At the r2SCAN+D3(BJ) level, a (101̄1) slab of C8 La1 (space group P6/mmm) (6.3 Å film) shows an E_surf of 1.52 J/m2.